Computed values

AlBAs2 in R3m, (11-20) surface, 12.8 Å film
functional: DFT-PBE
electron affinity (EA): 4.53 eV

tetragonal K5Ca2P3 in I4/mmm, tetragonal
functional: HSE03
theoretical VBM–CBM gap: 0.91 eV